compound	space group	theory	bulk modulus [GPa]
monoclinic K3NaZn2Se4	Cm	PET-MAD-S 1.6 (machine-learned potential)	24
tetragonal YAgGa2Al	I-4m2	PBEsol	93